Calculated properties

- initially bare AlN(10-10), after replacing 2.2 N per nm² by 3 Cl each, removal of one surface atom as AlCl3(g), 0.93 nm² cell: r²SCAN+rVV10 (remark: not checked against measurements; an upper bound) lowest removal energy found among the sites, with any ligands supplied by the surface 5.94 eV
- the gas-phase dissociative electron attachment e⁻ + PO2(OH) → PO(OH)⁻ + O: ωB97M-V//ωB97X-D3(BJ) (remark: not checked against measurements) Eth (thermochemical, 0 K) 4.61 eV
- gaseous NbF3Cl2, name: dichlorotrifluoroniobium: binary-encounter-Bethe (BEB) theory on Hartree-Fock orbitals with an ωB97M-V threshold (remark: not checked against measurements; Hartree-Fock's electronic state may differ from DFT's) peak value of the total electron ionisation cross-section Q_ion 11.4 Å², energy of the electron-impact ionisation cross-section maximum 94 eV
- polar orthorhombic (Pca21) HfO2 with Ca on 3.12% of the cation sites and compensating vacancies on 1.56% of the O sites, (111) film at -3% biaxial strain, one quasi-random Hf31CaO63 cell, lowest unconstrained path found for polarization reversal in 32 formula units: r²SCAN (remark: not checked against measurements; the path passes a structure below both polar states) energy barrier for polarization reversal 23.9 meV per formula unit
- indium gallium oxide (amorphous, 2 In per 1 Ga), O vacancy (charge +1): r²SCAN (remark: not checked against measurements; a learned potential made the glass; such forms are almost never the stable ones; most sites may ionize in a larger cell; some sites aren't minima in HSE06) average overall EPR linewidth (standard deviation) from In, Ga and H hyperfine interactions for 15 sites 202.6 mT, standard deviation σ of the entire electron paramagnetic resonance spectrum due to indium, gallium and hydrogen hyperfine splittings, smallest of 15 sites 66.2 mT, square root of the second central moment of the full In, Ga and H EPR hyperfine pattern, maximum over 15 sites 429.1 mT, spread in overall ESR rms width from combined In, Ga and H hfs (1σ over 15 sites) 108.6 mT
- quartz (silica) (P3221), V_Si–C_Si, charge 0, atom: C with 4 O at 1.36 to 1.48 Å, part of the defect: HSE06 ΔSCF on r²SCAN geometries (remark: such values missed their lab check) C 1s binding energy minus that of carbon substituting for silicon in charge state 0 -0.42 eV
- GaAs (gallium arsenide), H_i–As_Ga, lowest-energy configuration for each charge state: HSE trace of the relaxation volume tensor for q = +1, EF at the VBM 11.7 Å³, relaxation volume of the defect with charge +1, electron chemical potential at the CBM 30.6 Å³, linear strain dependence of the formation energy under in-plane biaxial tension on (001), defect charge +1, Fermi level pinned at the valence band edge -61 meV/%, lowest slope of formation energy vs. tensile strain among defect orientations, uniaxial stress along [110], charge +1, Fermi level at the valence band maximum -55 meV/%, upper limit over orientations of the formation energy vs. tensile strain slope, uniaxial stress along [110], charge +1, Fermi energy at the valence band edge -4 meV/%
- isolated slab with 8 metal-atom layers built from bulk P21/c Hf0.5Zr0.5O2 in the (011) orientation, alternating Hf and Zr planes, 4 H2O adsorbed per 38 Å² cell on each surface: r²SCAN+rVV10 (remark: not checked against measurements; some molecules are loosely bound and turn easily; sensitive to the arrangement of H) percentage change from bulk in the separation of cation layers 1 and 2 (labelled from the surface whose vacuum level is higher) 2.9 %, percentage change from bulk in the separation of cation layers 2 and 3 (labelled from the surface whose vacuum level is higher) -0.8 %, percentage change from bulk in the separation of cation layers 3 and 4 (labelled from the surface whose vacuum level is higher) 1.7 %, percentage change from bulk in the separation of cation layers 4 and 5 (labelled from the surface whose vacuum level is higher) -0.4 %, percentage change from bulk in the separation of cation layers 5 and 6 (labelled from the surface whose vacuum level is higher) 1.8 %, percentage change from bulk in the separation of cation layers 6 and 7 (labelled from the surface whose vacuum level is higher) -0.9 %
- melt-quenched amorphous InGaZnO4 (quench rate 270 K/ps), Zn atom (bonded to 4 O; 3.50 Å from the defect) at an O vacancy holding one H (charge +1; as H on metal; the missing O was bonded to 2 In and 1 Zn; nearest metals Zn at 1.9 Å, In at 2.1 Å, In at 2.3 Å, Ga at 3.2 Å and Ga at 3.3 Å): r²SCAN (remark: such values missed their lab check; a learned potential made the glass) ⁶⁷Zn quadrupole coupling constant (C_Q) 31.3 MHz, quadrupole asymmetry parameter η 0.28
- splitting of Al(CH3)Cl2* into co-products AlCl2* and CH3* on the (0001) face of ruthenium: r²SCAN+rVV10//rev-vdW-DF2 (remark: the same calculation in rev-vdW-DF2 missed its lab check; a bond is so stretched that an adsorbate may be little more than its pieces; no saddle, as the path falls straight to the products) proposed-path barrier height above the adsorbed initial state 0.17 eV
- CaSi2 (calcium disilicide) (R-3m), Ca_Si center, Si site, Wyckoff 6c, nearest neighbor Si, dNN = 2.43 Å: r²SCAN + defect scattering theory (remark: not checked against measurements; may not be converged with the cell's size) orientationally averaged specific residual resistivity (dilute limit) 54.3 μΩ cm per at.%, residual resistivity increase per at.% of defects along [100], dilute limit 21.0 μΩ cm per at.%, residual resistivity increase per at.% of defects along [001], dilute limit 121 μΩ cm per at.%
- amorphous In-Ga-Zn oxide (In:Ga:Zn = 1:1:2), Zn atom (bonded to 4 O at 1.91 to 2.14 Å), defect-free, quenched sample 2: HSE06 on r²SCAN geometries (remark: such values missed their lab check; a learned potential made the glass) ⁶⁷Zn quadrupole coupling constant (C_Q) -20.1 MHz